DFT results

[HSE06] ordered TiTaSi0.25Ge0.75 in No. 38, (100)-plane biaxial strain: +1.2%: mean density of states in a window of roughly ±0.4 eV centred on EF = 0.431 states/eV per atom, strain energy Es = 5.982 meV per atom, half-trace of the in-plane stress tensor (compression negative) = 4.661 GPa
[r2SCAN+D4] Cs2AgAs (cesium silver arsenide) in No. 63: cell volume per atom = 36.4 Å³ per atom